First-principles data

## an O vacancy with 2 N in place of 2 O beside it near the interface of amorphous HfO2 on amorphous InGaZn4O7, 0.6 Å into the amorphous InGaZn4O7 from interface 1
r2SCAN results
remark: one site in one model; one charge is only metastable; the glass itself may hold the carrier; the defect moves or rebonds away from this site; a nearby site is lower; a lower state of another sort isn't counted; includes a wider rearrangement of the stack; an unsure charge correction; the same calculation in HSE06 missed its lab check
transition level above valence band of amorphous InGaZn4O7 (+6/+5): 2.22 eV

## wurtzite GaN with Be on 16.7% of the cation sites and Hf on 16.7% of the cation sites, stress-free, one quasi-random Ga32Be8Hf8N48 cell
LDA results
remark: not checked against measurements
electromechanical coupling kt²: 10.1 %

## alpha-aluminium oxide, Mg<sub>Al</sub>–Mg<sub>Al</sub> complex, lowest formation energy configuration for each q
DD-r2SCAN results
remark: the supercell may bias an open shell's anisotropy; not checked against measurements
slope of the formation energy with tensile biaxial strain in the (001) plane (charge 0): -280 meV/%
slope of the formation energy with tensile strain under uniaxial stress along [100] (charge 0, minimum over orientations): -138 meV/%
slope of the formation energy with tensile strain under uniaxial stress along [100] (charge 0, maximum over orientations): -51 meV/%

## C6H6 adsorbed on Si-terminated tetragonal WSi2(112) precovered with 14.5 Si per nm², 1.24 nm² cell
rev-vdW-DF2 results
remark: the layer rearranges into a lower form than its reference; an adsorbed state may be short-lived; the search may have missed a lower arrangement of the layer
net Bader charge on the adsorbate: -1.09 e
work function change on adsorption: -0.37 eV
highest harmonic wavenumber of the adsorbate: 3098 cm-1

## the reaction CH3OH* → CH3O* + H* on Mo(321) precovered with 6.3 I per nm², 1.11 nm² cell
RPBE//rev-vdW-DF2 results
remark: the layer rearranges into a higher form than its reference, and a lower one may exist; any barrier to entering the layer is left out
energy of the transition state relative to the gas-phase reactant: 0.82 eV

## H-covered Ge(100)-(2×1) at 1 ML (one H per dimer atom), reaction Ge-H* + TiCl4 → Ge-Cl* + TiHCl3 (ligand's swap with surface hydrogen), 1.28 nm² supercell
transition-state theory on r2SCAN+rVV10 results
remark: not checked against measurements; the products lie above the transition state
log10 of the rate of crossing the barrier in s⁻¹ (from the gas at 1 Torr, per free site, 100 °C): -8.9
log10 of the rate of crossing the barrier in s⁻¹ (from the gas at 1 Torr, per free site, 200 °C): -6.7
log10 of the rate of crossing the barrier in s⁻¹ (from the gas at 1 Torr, per free site, 300 °C): -5.3
log10 of the rate of crossing the barrier in s⁻¹ (from the gas at 1 Torr, per free site, 400 °C): -4.3
log10 of the rate constant of crossing the barrier in s⁻¹ (from the adsorbed state, 100 °C): -2.8
log10 of the rate constant of crossing the barrier in s⁻¹ (from the adsorbed state, 200 °C): 0.4

## amorphous phase of In-Ga-Zn-O with 1:3:6 cation stoichiometry, metal with a share of the trapped electrons at an O vacancy (charge 0)
r2SCAN results
remark: such values missed their lab check, which had only other elements; a learned potential made the glass; some sites may ionize in a larger cell
size of the quadrupole coupling C_Q of ¹¹⁵In (mean over 5 sites where that is In): 267 MHz
size of the quadrupole coupling C_Q of ¹¹⁵In (lowest of 5 sites where that is In): 182 MHz
size of the quadrupole coupling C_Q of ¹¹⁵In (highest of 5 sites where that is In): 334 MHz
scatter (1σ) of the size of the quadrupole coupling C_Q of ¹¹⁵In (over 5 sites where that is In): 62 MHz

## HfF<sub>4</sub>(100), ligand transfer F* + GaCl3 → Cl* + GaFCl2, which hands Cl to a top Hf atom (originally bonded to 6 F), 1.52 nm² supercell
r2SCAN+rVV10 results
Bader charge of the reacting Hf atom at the transition state: 2.88 e
Bader charge of the reacting F atom at the transition state: -0.75 e
Bader charge of the reacting Ga atom at the transition state: 1.79 e
Bader charge of the reacting Cl atom at the transition state: -0.61 e

## gaseous LaH(NMe2)2, name: bis(dimethylamido)hydridolanthanum
G0W0@ωB97X-D3(BJ)//ωB97X-D3(BJ) results
remark: not checked against measurements
binding energy of occupied level 7 (counted from the highest, with levels of like energy grouped): 14.7 eV
binding energy of occupied level 8 (counted from the highest, with levels of like energy grouped): 15.1 eV
binding energy of occupied level 9 (counted from the highest, with levels of like energy grouped): 15.4 eV
binding energy of occupied level 10 (counted from the highest, with levels of like energy grouped): 19.4 eV
binding energy of occupied level 11 (counted from the highest, with levels of like energy grouped): 22.5 eV
binding energy of occupied level 12 (counted from the highest, with levels of like energy grouped): 24.5 eV

## 4H-carborundum (P6<sub>3</sub>mc, No. 186), Cl<sub>C</sub>–B<sub>C</sub> complex, 4H polytype, charge +1, spin 1/2, on the hexagonal site of C and the quasi-cubic site of C, about Cs symmetry, nucleus: Si with 4 C at 1.88 to 1.91 Å and 1 Si at 2.61 Å, 2.61 Å from the atom with the most spin
r2SCAN on HSE06 geometries results
net spin on the atom (in its Voronoi cell): 0.052 electrons

## amorphous As2Se3, reaction Se-Se + H2 → Se-H + H-Se of one molecule with one Se-Se bond, at one 2.37 Å bond picked as typical, with the attacked Se bonded to 1 Se and 1 As, and the leaving Se to 1 Se and 1 As at an angle of 101° to the bond, with the molecule beside it, before it reacts
r2SCAN+rVV10 results
remark: a learned potential made the glass
distance from the attacked Se to the leaving Se: 2.32 Å
distance from the attacked Se to the molecule's attacking H: 3.82 Å
distance from the molecule's attacking H to the transferred H: 0.75 Å
distance from the leaving Se to the transferred H: 2.94 Å

## C (carbon) (Fd-3m, No. 227), substitutional Ge on the C site at the interstitial-type Frank partial dislocation, Burgers vector 1/3⟨111⟩, line along ⟨110⟩, fault plane (111), core structure: 5/7 ring, with every atom fourfold, one defect per 10.1 Å of line
HSE06 on r2SCAN geometries results
remark: the same calculation in r2SCAN missed its lab check in Si
binding energy to the dislocation (positive if they attract, Fermi level 0.15 eV above the valence band): 4.02 eV
binding energy to the dislocation (positive if they attract, Fermi level 4.24 eV above the valence band): 4.54 eV

## Ru (ruthenium metal) (P6<sub>3</sub>/mmc, No. 194), interstitial O paired with Ni substituting for Ru, cell with 96 lattice sites, defect–defect distance 3.11 Å, 2 bridging host atoms, O 4-fold coordinated to Ru
r2SCAN results
shortest O-Ru distance: 1.87 Å

## interstitial O near the interface of amorphous SiO2 on amorphous InGaZnO4 (model 2), 6.3 Å into the amorphous InGaZnO4 from interface 2, bonded to 1 Ga + 1 In + 1 Zn at charge +2, bonded to 1 Ga + 1 In + 1 Zn at charge -2, Fermi level at the VBM of amorphous InGaZnO4, against O2 molecules
HISS results
remark: one site in one model; the defect moves or rebonds away from this site; its depth differs with its charge; not checked against measurements
formation energy (charge -1): 3.78 eV

## MgO (magnesia) (Fm-3m, No. 225), Zr<sub>Mg</sub>, net charge: +1, unpaired electrons: 1, free-carrier scattering omitted
HSE06 (partly with r2SCAN force constants) + T-matrix and Boltzmann transport results
remark: the same calculation in r2SCAN missed its lab check on dopants that give free carriers; the defect's scattering is probably a little low; leaves out scattering by the defect's spin or reorientation
threshold defect concentration (lowering the lattice thermal conductivity at 300 K by 10%): 2.3e+19 cm⁻³
threshold defect concentration (lowering the lattice thermal conductivity at 300 K by 50%): 3.8e+20 cm⁻³

## inward diffusion of F at the Sc-terminated ScSi(010) surface, axes c < a < b, 1.7 F atoms/nm², from its most stable site on the surface to that up to 2.15 Å deep
r2SCAN+rVV10 + harmonic transition-state theory on rescaled rev-vdW-DF2 geometries and vibrations results
remark: not checked against measurements; the saddle leads to a state with a displaced host atom
log10 of the rate constant in s⁻¹ (200 °C): -27.7
log10 of the rate constant in s⁻¹ (300 °C): -20.7
log10 of the rate constant in s⁻¹ (400 °C): -15.8

## O diffusion along the coincidence interface of Ru(0001) with Al-terminated α-Al2O3(0001), periodic interface cell with 3:1 surface cells, 30° between the lattices, Al<sub>2</sub>O<sub>3</sub> strain -1.6% × -1.6%
r2SCAN results
remark: this method missed its lab check; an idealized interface; some host atoms leave their sites in the lowest form; the cell's two interfaces act on each other across the thin layer
energy of the interstitial O above the most stable state of O there: 0.00 eV

## organosilicate glass (SiCOH) with one methyl group to three Si (modelled as Si30C10O55H30), reaction Si-CH3 + CH3OH → Si-OCH3 + CH4 of one molecule with one Si-CH3 bond, at one 1.83 Å bond picked for a low transition state, with the attacked Si bonded to 3 O and 1 C, and the leaving C to 3 H and 1 Si at angles of 108°, 112° and 113° to the bond
rev-vdW-DF2 on r2SCAN+rVV10 geometries results
remark: barely checked against measurements; the glass is a bond-switching model; probably about 0.2 eV too low, to judge by coupled cluster on molecules
transition-state energy (relative to the free gas and the empty glass): 1.35 eV
activation barrier (from the molecule's lowest state beside the bond): 1.82 eV

## amorphous In-Zn oxide (In:Zn = 1:2), O atom (bonded to 4 Zn; 3.27 Å from the defect) at interstitial H (charge -1; as a hydroxyl; nearest metals Zn at 2.4 Å, In at 2.5 Å, Zn at 2.6 Å, In at 2.7 Å and Zn at 2.7 Å)
LAK on r2SCAN geometries results
remark: such values missed their lab check; a learned potential made the glass; it may ionize in a larger cell; metals trap two of the electrons, and in HSE06 such forms are almost never as stable as charge +1; the sign means little, as η is near 1
quadrupole coupling C_Q of ¹⁷O: -2.31 MHz

## wurtzite InN (P63mc), Ti on In's site, charge +1, no free-carrier scattering, 1e20 defects/cm³
HSE06 (partly with r2SCAN force constants) + T-matrix and Boltzmann transport results
remark: the same calculation in r2SCAN missed its lab check on dopants that give free carriers; the defect's scattering is probably a little low; from a small supercell, whose images affect the defect strongly
mean phonon-defect scattering rate from the force-constant change alone (0.5 THz): 0.0024 ns⁻¹
mean phonon-defect scattering rate from the force-constant change alone (1 THz): 0.053 ns⁻¹
mean phonon-defect scattering rate from the force-constant change alone (1.5 THz): 0.39 ns⁻¹
mean phonon-defect scattering rate from the force-constant change alone (2 THz): 1.7 ns⁻¹
mean phonon-defect scattering rate from the force-constant change alone (3 THz): 19 ns⁻¹
mean phonon-defect scattering rate from the force-constant change alone (4 THz): 34 ns⁻¹

## GaAs (F-43m), Ge on As's site at the perfect screw dislocation, Burgers vector 1/2⟨110⟩, line along ⟨110⟩, core structure: glide set, reconstructed with a double period, one defect per 16.0 Å of line
r2SCAN results
remark: not checked against measurements
transition level above the bulk valence band (+1/-1, at the core): 0.19 eV

## F-covered monoclinic ZrO<sub>2</sub>(-111), 18.0 F atoms/nm², reaction Zr(acnac)* + F* + Hacnac(g) → Zr(acnac)2* + HF(g) (acnac = 4-iminopent-2-en-2-olate) at a top Zr atom (originally bonded to 6 F; already out on the surface, 6.4 Å from its lattice site), on a reconstructed surface, cell area 1.33 nm²
HSE06-D3(BJ)//r2SCAN+rVV10 results
remark: not checked against measurements; includes a rearrangement of the surface; the surface has many rebuilt forms, and lower ones may exist; the surface is metastable, as it has a lower form
reaction energy of the ligand's uptake: -0.68 eV

## amorphous InZnO_x (In/Zn = 1/1), O atom (bonded to 3 In and 1 Zn; 2.90 Å from the defect) at an O vacancy (charge +2; the missing O was bonded to 2 In and 2 Zn; nearest metals Zn at 2.1 Å, In at 2.3 Å, Zn at 2.5 Å, In at 3.0 Å and In at 3.6 Å)
HSE06 on r2SCAN geometries results
remark: such values missed their lab check; a learned potential made the glass; includes a lasting rearrangement of the glass
quadrupole coupling C_Q of ¹⁷O: 2.09 MHz

## second transition state in the aqueous cleavage of the Si-Si bond of SiH2F-SiH3 (a cluster model of silicon) by water (helped by NH3), 3 further explicit waters, etchant at 1 mol/L, associative path; at this point: Si-Si breaks
B3LYP-D4/C-PCM results
Si-Si distance (bond to the leaving group): 3.136 Å
magnitude of the imaginary frequency: 76 cm-1